Calculated properties

DFT-PBEsol run on Pd3PtTe6 (space group R3m) finished: density of states within about 0.2 eV of the Fermi energy = 0.391 states/eV per atom
LDA+U run on Ca2ZnS3 (space group P-3m1) finished: hole effective mass (harmonic mean over directions) = 0.510 m₀